Computed values

Within PBE0-D3(BJ)//ωB97X-D3(BJ), the process NO3(g) + e⁻ → NO2(g) + O⁺(g) + 2e⁻ (parent molecule: the neutral radical of the nitrato ligand) (remark: not checked against measurements) is found to have a thermodynamic threshold (T = 0 K) of 16.05 eV. gaseous GeI2⁺ (doublet, cation of: diiodogermylene) was studied in ωB97X-D3(BJ), where its ZPVE equals 0.039 eV. Within HSE06, a silicon dangling bond with three carbon back bonds near the interface between SiO2 and the polar surfaces of 4H-SiC (0.8 Å into the 4H-SiC from interface 1, the Si face, (0001), of 4H-SiC against SiO2, total charge 0, reaction: Si-H + NH3 → Si-NH2 + H2) (remark: one path at one site in one model; the bonds that change differ from those named; more than one step, with one saddle converged; not checked against measurements) is found to have an E(TS) w.r.t. isolated passivated site (q = 0) + gas-phase NH3 of 2.32 eV. Within harmonic transition-state theory on RPBE//rev-vdW-DF2, Zn(C2H5)2* → Zn(C2H5)* + C2H5* on Cu(111) (remark: it probably has a faster way to split; no saddle, as the path falls straight to the products; a reactant or product has no intact minimum) is found to have a common logarithm of the rate constant of the back reaction in s⁻¹ per site, at 300 °C and unit coverages of 8.1. Within RPA+rSE@PBEsol//r2SCAN+rVV10, AlCl3/β-Si3N4(0001) with 6.0 nm⁻² Si–H and 6.0 nm⁻² NH (adsorbed as the whole molecule, 0.67 per square nanometre) (remark: not checked against measurements; counts from the monomer, though the vapour can be largely dimers) is found to have an adsorption energy, negative when adsorption is favourable of -1.58 eV. S on N's site at the prismatic stacking fault on (11-20) in GaN (space group P63mc) (with a shift of 1/2[1-101], charge +1) was studied in r²SCAN (remark: not checked against measurements), where its segregation energy at the site closest to the fault plane (negative = bound) equals -0.327 eV. the gas-phase reaction Al(acac)Cl2 → AlCl2 + acac (acac: acetylacetonate) was studied in a collision-limit estimate on PBE0-D3(BJ) with Lindemann falloff (remark: not checked against measurements), where its upper bound on the rate constant as log10(k/s⁻¹), 300 °C, 100 Pa N2 equals -30.7. Within RPBE//rev-vdW-DF2, the (110) surface plane of scandium silicide (ScSi) (space group Cmcm, no. 63) (outer planes as cut: Sc/Sc/Si/Si at depths of 0.0/1.0/2.1/2.7 Å, axes: 4.0 × 9.9 × 3.7 Å) (remark: not checked against measurements) is found to have a surface energy (at mid-range chemical potentials) of 2.06 J m-2. Within r²SCAN, intermetallic LaPdCd2 (space group Cmcm, no. 63) (r²SCAN geometry, a < c < b setting) is found to have a specific Sharvin conductance, (001) plane of 0.306 ×10¹⁵ S/m², a specific Sharvin conductance, (100) plane of 0.444 ×10¹⁵ S/m², a specific Sharvin conductance, (010) plane of 0.218 ×10¹⁵ S/m², a specific Sharvin conductance, (110) plane of 0.422 ×10¹⁵ S/m², a specific Sharvin conductance, (101) plane of 0.421 ×10¹⁵ S/m² and a specific Sharvin conductance, (011) plane of 0.286 ×10¹⁵ S/m². Within r2SCAN+rVV10 on r2SCAN geometries, cleavage fracture on a (111) plane decorated with Cu_Al substitutional defects in Al (space group Fm-3m, no. 225) (1 Cu per 4 primitive in-plane unit cells (planar density 3.63 × 10¹⁴ cm⁻²), electrically neutral cell, fracture plane between layers initially 2.30 Å apart) (remark: not checked against measurements) is found to have a change in work of separation per Cu solute atom vs. the undoped crystal, without surface relaxation of 0.18 eV, an ideal cleavage strength (rigid separation, estimated at the opening where the r2SCAN stress peaks) of 14.9 GPa and a relative change in peak traction compared with the pure crystal, estimated at the r2SCAN peak opening of 6.6 %. Within r²SCAN, an O atom (bonded to 1 In, 1 Ga and 2 Zn; 3.33 Å from the defect) at interstitial H (charge -1; as H on metal; nearest metals Zn at 1.6 Å, Zn at 1.7 Å, In at 3.2 Å, In at 3.4 Å and Zn at 3.4 Å) in amorphous InGaZnO4 of low density (5.53 g/cm³) (remark: not checked against measurements; a learned potential made the glass; usually not the lowest form at this charge; without the cell's charged background, about 0.2 eV higher per unit of positive charge; with the core hole its sign may differ) is found to have an initial-state ΔBE(O 1s) vs. the O mean in the defect-free film of 0.17 eV and an O 1s binding energy shift in the initial-state approximation, relative to the same atom without the defect of -0.33 eV. Within ωB97M-V//ωB97X-D3(BJ), the product-side complex on the gas-phase ligand-exchange pathway from NbBr5 + Al(C2H5)3 to Nb(C2H5)Br4 + Al(C2H5)2Br (multiplicity = 1) (remark: not checked against measurements) is found to have a 298 K enthalpy referenced to the isolated reactants of -143.4 kJ/mol.